Calculated properties

Co2ZrSi2 (space group I4/mmm), Ir substituting for Co, 10% Ir | optB88-vdW | near-Fermi-level density of states (DOS, window half-width ≈ 0.4 eV): 0.560 states/eV per atom
GaO (010) surface (space group Immm, #71), slab thickness = 4.0 Å | r2SCAN+D3(BJ) | electron affinity: 2.7 eV
YSc6InN8 (space group C2/m, #12), neutral In-on-Sc antisite defect (InSc) (site 1 of 3), 32-atom cell, chemical potentials of the pure elements | r2SCAN | E_f: 4.5 eV
Ba2Au5Ag5 (space group Pmmm, #47), neutral vacant Ag site (VAg) (next to 3 Ag and 5 Au), 24-atom cell, chemical potentials of the pure elements | HSE06 (remark: doubtful: it includes the strain energy of another functional's geometry) | E_f: 0.7 eV
LaOAt, neutral vacant O site (VO) in a sheet, 24-atom supercell | HSE06 | ionization potential (IP): 4.1 eV
Ti2IrGe2 (space group C2/m, #12), As substitutional on Ge (AsGe) (4-fold site), sublattice concentration 1/12 | r2SCAN | a-axis length: 9.628 angstrom | lattice constant b: 3.928 angstrom | cell length c: 9.442 angstrom | mean dopant–neighbour distance over the 4 closest atoms: 2.460 angstrom | ΔV_atom/V_atom: 0.021 %
BiInSe3 (010) surface (space group Pnma, #62), slab thickness = 8.2 Å | r2SCAN | electron affinity: 4.3 eV
Cs2K2OsO4 (space group C2/m, #12) | HISS | maximum site-projected spin moment: 1.046 μ_B
ZrP2O6F2, nanosheet | WC | ionization potential (IP): 7.9 eV
Cu3Si (0001) surface (space group P6_3/mmc, #194), slab thickness = 8.1 Å | HSEsol (remark: doubtful: it includes the strain energy of another functional's geometry) | specific surface energy: 1.3 J/m²
Cu15In4 (space group P4/mmm) | PET-MAD-S 1.6 (machine-learned potential) | G_Hill: 36.42 GPa | Hill-averaged Young's modulus: 98.69 GPa | elastic constant C11: 140.6 GPa | elastic constant C12: 97.08 GPa | elastic constant C13: 101.6 GPa | elastic constant C33: 139.7 GPa
YSc2Pd3 (space group P4/mmm, #123) | BEEF-vdW | near-Fermi-level density of states (DOS, window half-width ≈ 0.2 eV): 0.694 states/eV per atom
Ru2CoNi (11-20) surface (space group P-6m2, #187), slab thickness = 3.9 Å | PBEsol | E_vac − E_F: 4.5 eV
Ta2RhC (space group R-3m, #166), Nb substitutional on Ta (NbTa), sublattice concentration 1/14 | HSE06 | near-Fermi-level density of states (DOS, window half-width ≈ 0.4 eV): 0.384 states/eV per atom
In5NP4 (11-20) surface (space group R3m, #160), slab thickness = 8.1 Å | LDA | ionization potential (IP): 5.5 eV
Mg2CuAs2O8 (001) surface (space group P-1, #2), slab thickness = 6.2 Å | PBEsol | maximum site-projected spin moment: 0.610 μ_B
RuRh2Pt6 (010) surface (space group C2/m, #12), slab thickness = 3.9 Å | optPBE-vdW (remark: doubtful: it includes the strain energy of another functional's geometry) | specific surface energy: 2.2 J/m²
Ca4Ag2ZnGa (space group R-3m), (11-20) surface, 7.7 Å film | GAM (remark: doubtful: it includes the strain energy of another functional's geometry) | specific surface energy: 0.7 J/m²
CaHg2 (11-20) surface (space group P6/mmm, #191), slab thickness = 4.9 Å | r2SCAN+D3(BJ)-ATM+SOC | E_vac − E_F: 3.6 eV
Ni3Sn2 (10-11) surface (space group R-3m, #166), slab thickness = 17.6 Å | r2SCAN | E_vac − E_F: 4.5 eV
Ga3Al2P2Sb3 (010) surface (space group Cm, #8), slab thickness = 6.2 Å | r2SCAN | electron affinity: 4.8 eV
W5As4 (110) surface (space group I4/m, #87), slab thickness = 13.6 Å | HISS | near-Fermi-level density of states (DOS, window half-width ≈ 0.2 eV): 0.374 states/eV per atom
BaRhBiO6 (11-20) surface (space group P312, #149), slab thickness = 8.1 Å | LDA | magnetization M: 0.1 μB per atom
K2Li2ThS4 (010) surface (space group C2/m, #12), slab thickness = 4.1 Å | HSE06 | calculated direct band gap: 3.655 eV